formula; symmetry; method; net spin moment [μB per atom]
Pr2Zr2O5S2; #139; PBEsol+SOC; 0.36